Simulation summary

MnVO₃ (No. 2) | r2SCAN+U | mass-specific isochoric heat capacity at 298 K 0.622 kJ/(kg K)